Computed values

compound & space group & method & result \\
\hline
C₉H₁₉ClN₂O₂S₂Si & Pc & r2SCAN+rVV10 shifted to the HSE06 gap & RI (long-wavelength limit) 1.68; electronic part of the relative permittivity (ε_el) 2.83; refractive index n (λ = 589 nm) 1.71; double refraction at long wavelengths 0.098; Δn(589 nm) 0.105; Abbe number (ν_d) 41 \\
Rb₂Y₂US₆ & C2/m & r2SCAN+rVV10 & formation enthalpy -2.07 eV per atom \\
TlSnVF6 & P1 & r2SCAN+U shifted to the HSE06 gap & principal refractive index at 589 nm (25° from a) 1.70; refractive index at 589 nm in a direction 60° from the b axis 1.73; refractive index at 589 nm at 28° to the c axis 1.76 \\
MgAg₄Sb & C2/m & DFT-r2SCAN & V/N 19.0 Å3/atom \\
LaRhSn & P6̄2m & DFT-r2SCAN & ε_2^inter(0.5 eV) 39; ε_2^inter(0.75 eV) 22; ε_2^inter(1 eV) 17; ε_2^inter(1.25 eV) 19; ε_2^inter(1.5 eV) 20; ε_2^inter(2 eV) 21 \\
Sr2CoScO6 & C2/m & r2SCAN+U & CIELAB lightness L* 57; CIELAB a* -3; CIE b* 11; chroma in the CIE L*a*b* colour space 11 \\
NiV2S5 & Cmcm & r2SCAN+rVV10 & formation enthalpy -0.85 eV per atom \\
Mg₃Ga₈ & C2/m & DFT-r2SCAN & single-crystal elastic constant C11 84.6 GPa; single-crystal elastic constant C12 44.1 GPa; single-crystal elastic constant C13 48.0 GPa; single-crystal elastic constant C22 83.6 GPa; single-crystal elastic constant C23 41.9 GPa; single-crystal elastic constant C33 83.6 GPa \\
UBr₄F & I4/m & r2SCAN+rVV10 & n-type DOS effective mass 17 m_0; conduction-band effective DOS at 300 K 1.7e+21 per cm³; energy separation to the next conduction band of the same spin 0.04 eV; m_dh* 32 m_0; N_V (300 K) 4.6e+21 per cm³; VB1–VB2 splitting in the spin channel of the VBM 0.17 eV \\
C24H24N2O12 & P-1 & r2SCAN+rVV10 shifted to the HSE06 gap & RI (long-wavelength limit) 1.89; electronic part of the relative permittivity (ε_el) 3.56; refractive index n (λ = 589 nm) 2.29; double refraction at long wavelengths 0.484; Δn(589 nm) 0.888; energy at which direct absorption first reaches 1 per micrometre 2.16 eV \\
PbPdNpO₆ & P3̄1c & r2SCAN shifted to the HSE06 gap & ordinary refractive index at 589 nm 2.91; refractive index n_c at 589 nm 2.76 \\
TlFeCl3 & C2/c & r2SCAN+U+rVV10 & E above hull 19 meV atom⁻¹; mass density 4.97 g cm⁻³; DFT+SOC formation energy -1.172 eV per atom \\
Y₂AuZn₄Al₃ & P4̄m2 & DFT-r2SCAN & 4d-projected local density of states at the Fermi level per eV per yttrium atom 0.78; 5d-projected local density of states at the Fermi level per eV per gold atom 0.092; 3d-projected local density of states at the Fermi level per eV per zinc atom 0.012; 3p-projected local density of states at the Fermi level per eV per aluminum atom 0.34 \\
SrLa5In3 & P-62m & DFT-r2SCAN & V/N 33.7 Å3/atom \\
Tl₂HgGeTe₄ & I4̄2m & r2SCAN+rVV10 & B/G ratio 2.13; longitudinal sound velocity v_L 2.39 km s⁻¹; sound velocity v_T (shear mode) 1.28 km s⁻¹; Debye-averaged speed of sound 1.43 km s⁻¹; Debye characteristic temperature 135 K; glass limit of κ_lat 0.28 W/(m·K) \\
CsNaTeCl₆ & P312 & r2SCAN+SOC & spin splitting of the valence band 0.00 meV; spin splitting of the conduction band 180 meV \\